Calculated properties

According to r2SCAN+rVV10, RbZnScBr6 (space group P312) has an effective hole mass parallel to the ab plane of 2.5 m0.
According to DFT (r2SCAN), TaYGd₂O₇ (space group Cmcm) has a hole mass along the a-axis of 1.1 m0, a hole mass along the b-axis of 2.9 m0 and an effective hole mass along the crystallographic c axis of 3.5 m0.